PBEsol predicts that Tl2CuCl2Br2 (I4/mmm) (-1% biaxial strain in the (110) plane) has an electronic DOS in a window of about ±0.2 eV centered on the Fermi energy of 0.469 states/eV per atom, an elastic strain energy of 1.129 meV per atom and a mean biaxial stress (tension positive) of -0.624 GPa.
r²SCAN predicts that InGa<sub>2</sub>B<sub>2</sub>Bi<sub>5</sub> (#160) (lattice parameters set to InGa<sub>2</sub>B<sub>2</sub>Sb<sub>5</sub> values) has an electronic DOS in a window of about ±0.2 eV centered on the Fermi energy of 0.153 states/eV per atom.
PBEsol gives Ba<sub>2</sub>Au<sub>4</sub>Zn<sub>3</sub>Ga (#115) (+3% equibiaxial strain in (001)) an electronic DOS in a window of about ±0.2 eV centered on the Fermi energy of 0.390 states/eV per atom and a mean biaxial stress (tension positive) of 1.474 GPa.
TM predicts that WCo5 (Cmmm) has an electronic DOS in a window of about ±0.2 eV centered on the Fermi energy of 1.035 states/eV per atom, a near-E<sub>F</sub> spin polarization of -42.23 % and a maximum site-projected spin moment of 1.363 μB.
LDA gives W<sub>2</sub>Co<sub>3</sub>Al (#123) (lattice parameters set to Ti<sub>2</sub>Co<sub>3</sub>Al values) an electronic DOS in a window of about ±0.2 eV centered on the Fermi energy of 1.523 states/eV per atom, a near-E<sub>F</sub> spin polarization of -16.41 % and a maximum site-projected spin moment of 1.031 μB.
PBEsol predicts that Sc2N3 (P-3m1) (remark: doubtful) has an electronic DOS in a window of about ±0.2 eV centered on the Fermi energy of 0.944 states/eV per atom.
HSE06 gives Rh2NiCuAl4 (Amm2) (on the lattice of Co2NiCuAl4) an electronic DOS in a window of about ±0.2 eV centered on the Fermi energy of 0.242 states/eV per atom.
HSE06 predicts that Mo<sub>4</sub>Al (#87) has an electronic DOS in a window of about ±0.2 eV centered on the Fermi energy of 0.425 states/eV per atom, a Voigt–Reuss–Hill shear modulus of 126.5 GPa, a polycrystalline Young's modulus (Hill) of 323.7 GPa, an elastic constant C<sub>11</sub> of 412.2 GPa, an elastic constant C<sub>12</sub> of 146.4 GPa and an elastic constant C<sub>13</sub> of 166.6 GPa.
PBEsol predicts that Au<sub>2</sub>Si (#225) has an electronic DOS in a window of about ±0.2 eV centered on the Fermi energy of 0.362 states/eV per atom, a mean magnitude of the group velocity on the Fermi surface of 11.63 10⁵ m/s, a Voigt–Reuss–Hill shear modulus of 31.60 GPa, a polycrystalline Young's modulus (Hill) of 88.09 GPa, an elastic constant C<sub>11</sub> of 180.1 GPa and an elastic constant C<sub>12</sub> of 117.7 GPa.
r²SCAN gives CoPt<sub>2</sub>Cu<sub>5</sub> (#139) an electronic DOS in a window of about ±0.2 eV centered on the Fermi energy of 0.342 states/eV per atom and a maximum site-projected spin moment of 1.961 μB.
r²SCAN gives CaFe<sub>3</sub>O<sub>4</sub> (#221) (parallel spin alignment) an electronic DOS in a window of about ±0.2 eV centered on the Fermi energy of 0.680 states/eV per atom, a near-E<sub>F</sub> spin polarization of -99.99 % and a maximum site-projected spin moment of 3.530 μB.
rev-vdW-DF2 predicts that NbSn<sub>2</sub>S<sub>3</sub>Se<sub>3</sub> (#146) has an electronic DOS in a window of about ±0.2 eV centered on the Fermi energy of 0.244 states/eV per atom.
r²SCAN predicts that Ni<sub>4</sub>Co<sub>2</sub>AuIn<sub>3</sub> (#6) (under biaxial strain of +1.5% in the (001) plane, other dimensions fixed) has an electronic DOS in a window of about ±0.2 eV centered on the Fermi energy of 0.603 states/eV per atom, a near-E<sub>F</sub> spin polarization of -27.13 % and a maximum site-projected spin moment of 2.102 μB.
r²SCAN predicts that ZrW<sub>3</sub>Si<sub>2</sub> (#42) (lattice parameters set to ZrTa<sub>3</sub>Si<sub>2</sub> values) has an electronic DOS in a window of about ±0.2 eV centered on the Fermi energy of 0.767 states/eV per atom.
PBEsol gives La5InSe4 (I4/m) (-1% uniaxial strain along [110]) an electronic DOS in a window of about ±0.2 eV centered on the Fermi energy of 0.485 states/eV per atom, an elastic strain energy of 0.736 meV per atom and a uniaxial stress σ (positive in tension) of -0.796 GPa.
WC gives SrMoNO<sub>2</sub> (#123) an electronic DOS in a window of about ±0.2 eV centered on the Fermi energy of 0.223 states/eV per atom.